DFT results

fluorite-type CoSi2 [Fm-3m], +3% shear strain between [001] and [110]
functional: DFT (PBE)
lowest optical phonon at the zone centre (negative if imaginary): 316.5 cm⁻¹

Sc3InAlN5 [R3m, rhombohedral]
functional: PET-OMat-S (machine-learned potential)
lowest optical phonon at the zone centre (negative if imaginary): 94.68 cm⁻¹

CdHg3STe3 [Pmm2, orthorhombic], +0.75% uniaxial deformation along [100]
functional: DFT (PBE)
lowest optical phonon at the zone centre (negative if imaginary): 15.20 cm⁻¹

HfZrNbN3 [P3m1, trigonal]
functional: PET-OMat-S (machine-learned potential)
lowest optical phonon at the zone centre (negative if imaginary): 113.9 cm⁻¹